1. gas-phase complex formed between Si(OCH3)3(CH2CH2CH3) and cyclic OSiH2OSiH2 before they react to yield Si(OCH3)2(CH2CH2CH3)(OSiH2OSiH2OCH3), singlet; second reactant: a molecular model of a siloxane ring of two Si; surface modeled: silica: PBE0-D3(BJ)//ωB97X-D3(BJ) (remark: not checked against measurements) H − H(separated reactants) at 298 K -33.2 kJ mol⁻¹
2. exit-channel complex of the gas-phase HfCl4 + Si2H6 → HfHCl3 + SiH3SiH2Cl ligand exchange, spin singlet: PW6B95-D3(BJ)//ωB97X-D3(BJ) (remark: not checked against measurements) H − H(separated reactants) at 298 K 80.3 kJ mol⁻¹
3. the reactant complex of the gas-phase protolysis Cu(Me-amd) + HCOOH → Cu(HCOO) + HMe-amd, singlet; HMe-amd: N,N'-dimethylacetamidine, Me-amd: N,N'-dimethylacetamidinate: PW6B95-D3(BJ)//ωB97X-D3(BJ) (remark: not checked against measurements) H − H(separated reactants) at 298 K -75.7 kJ mol⁻¹
4. reactant complex for gas-phase abstraction from NbF5 by atomic hydrogen to give NbF4 and HF, S = 1/2: PW6B95-D3(BJ)//ωB97X-D3(BJ) (remark: not checked against measurements) H − H(separated reactants) at 298 K -0.4 kJ mol⁻¹
5. the product complex of the gas-phase ligand exchange Rh(acac)(cod) + Al(CH3)3 → Rh(CH3)(cod) + Al(acac)(CH3)2, singlet; acac: acetylacetonate, cod: 1,5-cyclooctadiene: r²SCAN-D4//ωB97X-D3(BJ) (remark: not checked against measurements) H − H(separated reactants) at 298 K -160.4 kJ mol⁻¹
6. reactant complex of the gas-phase abstraction Ru(cymene)(chd) + H → Ru(cyclo[C(C(CH3)2)CHCHC(CH3)CHCH])(chd) + H2, doublet; chd: 1,3-cyclohexadiene, cymene: p-cymene: PW6B95-D3(BJ)//ωB97X-D3(BJ) (remark: not checked against measurements) H − H(separated reactants) at 298 K -77.5 kJ mol⁻¹
7. entrance-channel complex of the gas-phase Al(C2H5)3 + OH → Al(CH3CH)(C2H5)2 + H2O abstraction, S = 1/2: ωB97M-V//ωB97X-D3(BJ) (remark: not checked against measurements) H − H(separated reactants) at 298 K -257.8 kJ mol⁻¹
8. intermediate of the gas-phase abstraction MoO2I2 + SiH3 → MoO2I + SiH3I, doublet, with both the old and the new bonds, off the path: PW6B95-D3(BJ)//ωB97X-D3(BJ) (remark: not checked against measurements) H − H(separated reactants) at 298 K -102.7 kJ mol⁻¹
9. the reactant complex of the gas-phase reaction HCl + Si(O)(OSiH3)2 → SiCl(OH)(OSiH3)2, singlet; second reactant: a molecular model of a silanone, which is an Si=O; surface modeled: silica: ωB97M-V//ωB97X-D3(BJ) (remark: not checked against measurements) H − H(separated reactants) at 298 K -39.0 kJ mol⁻¹
10. the reactant complex of the gas-phase reaction Al(CH3CH(CH3)O)(CH3)2 + cyclo[OSiH2OSiH2OSiH2] → Al(OSiH2OSiH2OSiH2CH3)(CH3CH(CH3)O)(CH3), singlet; second reactant: a molecular model of a siloxane ring of three Si; surface modeled: silica: ωB97M-V//ωB97X-D3(BJ) (remark: not checked against measurements) H − H(separated reactants) at 298 K -96.2 kJ mol⁻¹
11. reactant complex of the gas-phase reaction Al(CH3CH(CH3)O)(CH3)2 + SiF(OSiH3)3 → Al(CH3)2F + Si(OSiH3)3(OCH(CH3)2), singlet; second reactant: a molecular model of a fluoride; surface modeled: silica: r²SCAN-D4//ωB97X-D3(BJ) (remark: not checked against measurements) H − H(separated reactants) at 298 K -118.6 kJ mol⁻¹
12. an intermediate of the gas-phase ligand exchange Ni(CH2CHCH2)2 + AlCl3 → Ni(CH2CHCH2)Cl + Al(CH2CHCH2)Cl2, singlet, with both the old and the new bonds: ωB97M-V//ωB97X-D3(BJ) (remark: not checked against measurements) H − H(separated reactants) at 298 K -113.5 kJ mol⁻¹
13. an intermediate of the gas-phase ligand exchange ScCl3 + AlI3 → ScCl2I + AlClI2, singlet, with both the old and the new bonds: ωB97M-V//ωB97X-D3(BJ) (remark: not checked against measurements) H − H(separated reactants) at 298 K -148.9 kJ mol⁻¹
14. reactant-side complex (gas-phase ligand exchange, AlCl3 + Zn(C2H5)2 → Al(C2H5)Cl2 + Zn(C2H5)Cl), spin singlet: r²SCAN-D4//ωB97X-D3(BJ) (remark: not checked against measurements) H − H(separated reactants) at 298 K -45.5 kJ mol⁻¹
15. exit-channel complex of the gas-phase Ga(CH3)3 + AlI3 → Ga(CH3)2I + Al(CH3)I2 ligand exchange, spin singlet: PBE0-D3(BJ)//ωB97X-D3(BJ) (remark: not checked against measurements) H − H(separated reactants) at 298 K -139.6 kJ mol⁻¹
16. initial complex formed between WCl5 and HCOOH in the gas phase before protolytic cleavage to W(HCOO)Cl4 and HCl, S = 1/2: ωB97M-V//ωB97X-D3(BJ) (remark: not checked against measurements; strong spin-orbit coupling is left out) H − H(separated reactants) at 298 K -84.3 kJ mol⁻¹